Calculated properties

rev-vdW-DF2//r2SCAN+rVV10 run on amorphous HfO2 with 6.7 OH per nm², reaction [C2H5O]* + Hf(NEtMe)4 → NEtMe* + [C2H5O]Hf(NEtMe)3 (Hf(NEtMe)4 = tetrakis(ethylmethylamido)hafnium) at a full inhibitor layer of ethanol (bound by EtOH + OH* → C2H5O* + H2O; 5.9 per nm²), less one molecule per cell,, 1.19 nm² cell (remark: not checked against measurements; one patch of a glass that a learned potential made) finished: ΔE_rxn (separated reactants → adsorbed products) = -0.34 eV
r2SCAN+rVV10 run on bare TiN(100) slab, reaction Si2Cl6 → SiCl3* + SiCl3* at a full inhibitor layer of aniline (bound by aniline → C6H6N* + ½ H2; 4.5 per nm²), A = 1.78 nm² per cell (remark: other bonds change too; the inhibitors move aside, over an unknown barrier) finished: QTAIM charge of the reacting Ti atom at the transition state = 1.83 e
transition-state theory on rev-vdW-DF2//r2SCAN+rVV10 run on pristine W(110), (tert-butylimido)tris(dimethylamido)tantalum adsorbed on a full inhibitor layer of aniline (bound by aniline → C6H6N* + ½ H2; 2.7 per nm²), less one molecule per cell,, 10 Pa gas pressure, 1.48 nm² cell (remark: not checked against measurements; its electronic state is in doubt; with estimated vibrations) finished: log10 of the fractional coverage of physisorbed or chemisorbed intact molecules in equilibrium with the gas at 250 °C, not counting reactions = -7.0
transition-state theory on optB88-vdW//r2SCAN+rVV10 run on α-cristobalite SiO2(101) with 4.9 NH2 per nm², reaction Mo(CO)6 → Mo(CO)5* + CO, 1.63 nm² cell, gas at 10 Pa (remark: r2SCAN+rVV10 missed its lab check on sticking probabilities; the slab has a lower form; the surface is metastable, as it has a lower form) finished: log₁₀ of the net reaction rate per surface site (s⁻¹) at 150 °C, side reactions ignored = -6.0, log₁₀ of the net reaction rate per surface site (s⁻¹) at 250 °C, side reactions ignored = -4.9, log₁₀ of the net reaction rate per surface site (s⁻¹) at 350 °C, side reactions ignored = -4.1, log₁₀ of the net reaction rate per surface site (s⁻¹) at 450 °C, side reactions ignored = -3.5
transition-state theory on optB88-vdW//r2SCAN+rVV10 run on pristine Ru(10-10), bis(ethylcyclopentadienyl)ruthenium adsorbed on a full inhibitor layer of aniline (bound by aniline → C6H6N* + ½ H2; 3.3 per nm²), 10 Pa gas pressure, 0.92 nm² cell (remark: not checked against measurements; crowded by its periodic images; its electronic state is in doubt; r2SCAN+rVV10's magnetism here may be an artefact; with estimated vibrations) finished: log10 of the fractional coverage of physisorbed or chemisorbed intact molecules in equilibrium with the gas at 250 °C, not counting reactions = -2.9
optB88-vdW//r2SCAN+rVV10 run on pristine Cu(111), reaction Ru(PhEt)(Et-chd) → Ru(Et-chd)* + PhEt* (Ru(PhEt)(Et-chd) = (1-ethyl-1,4-cyclohexadiene)(ethylbenzene)ruthenium) at a full inhibitor layer of 3-hexyne (bound by hexyne → C6H9* + ½ H2; 2.7 per nm²), less one molecule per cell,, A = 1.48 nm² per cell (remark: not checked against measurements; from a constrained structure, not a true saddle; the inhibitors move aside, over an unknown barrier) finished: TS energy relative to separated reactants = -0.18 eV, barrier height measured from the adsorbed state = 1.10 eV, inhibitor-induced shift in transition-state energy (inhibited minus uninhibited surface, each at its best site) = 0.15 eV